{"compound": "TiSiO4", "space_group": "C2", "system": "Zr substituting for Ti, 1 in 6", "method": "SevenNet-0 (machine-learned potential)", "substitutional energy [eV]": -0.04}
{"compound": "CsKSn4Cl10", "space_group": "I422", "method": "HSE", "remark": "doubtful: it includes the strain energy of another functional's geometry", "mixing enthalpy with respect to I4/mcm KSn2Cl5 and I4/mcm CsSn2Cl5 [meV/atom]": 1.736}
{"compound": "InGaAl4As6 (indium gallium aluminum arsenide)", "space_group": "C222, no. 21", "method": "GGA-PBEsol", "theoretical density [g/cc]": 4.337, "mean nearest-neighbor separation [Å]": 2.471, "a-axis lattice constant [Å]": 5.751, "cell length b [Å]": 17.18, "c-axis length [Å]": 5.751, "average distance from Ga to its 4 nearest neighbors [Å]": 2.454}
{"compound": "Hf2N2O(100) surface", "space_group": "C2/m, no. 12", "system": "11.1 Å thin film", "method": "optB88-vdW", "ionization potential (IP) [eV]": 4.78}
{"compound": "Ga3ScAl2N6", "space_group": "P31m", "system": "(10-10) surface, 14.5 Å film", "method": "GGA-PBE", "calculated lowest direct bandgap [eV]": 2.413}
{"compound": "NiAl4", "space_group": "R-3m", "method": "GGA-PBE", "density of electronic states g(E) within roughly 0.4 eV on either side of the Fermi level [states/eV per atom]": 0.399}
{"compound": "PdNiGeSi", "space_group": "P2_1/m, no. 11", "method": "r2SCAN+rVV10", "E_form [eV/atom]": -0.42}
{"compound": "Na-Au-Pb compound NaAuPb", "space_group": "Fmmm, no. 69", "method": "PET-OMAD-S (machine-learned potential)", "E_form [eV/atom]": -0.22}
{"compound": "NbW2CrP2 (niobium tungsten chromium phosphide)", "space_group": "P4mm, no. 99", "system": "(110) surface plane, 6.8 Å thin film", "method": "r²SCAN", "remark": "doubtful", "electron work function [eV]": 4.69}
{"compound": "In-Ga compound InGa", "space_group": "Pm-3m, no. 221", "system": "(110) surface plane, 15.0 Å thin film", "method": "r²SCAN", "surface energy σ [J/m^2]": 0.31}
{"compound": "Cs2HgGeCl6", "space_group": "Amm2", "system": "neutral Cs interstitial, 30-atom cell", "method": "GGA-PBEsol", "max. displacement of host atoms [Å]": 1.052}
{"compound": "low quartz (silica)", "system": "(0001) surface plane, 9.1 Å thin film", "method": "GGA-PBE", "EA [eV]": 4.21, "observed": "SiO2 (phase not stated): electron affinity 0.9 eV"}
{"compound": "Cd4TeSe3", "space_group": "P-43m, no. 215", "method": "HSE06@PBE", "calculated band gap Eg [eV]": 1.28}
{"compound": "cubic zirconium nitride", "system": "neutral Zr vacancy (V_Zr), supercell size: 54 atoms", "method": "r²SCAN", "density of electronic states g(E) within roughly 0.4 eV on either side of the Fermi level [states/eV per atom]": 0.271}
{"compound": "W2Ta3", "space_group": "Fmmm", "method": "r2SCAN+D3(BJ)-ATM", "density of electronic states g(E) within roughly 0.4 eV on either side of the Fermi level [states/eV per atom]": 0.844}
{"compound": "TiCo6Si5Ge", "space_group": "P-6m2", "method": "LDA (VWN)", "density of electronic states g(E) within roughly 0.4 eV on either side of the Fermi level [states/eV per atom]": 0.676}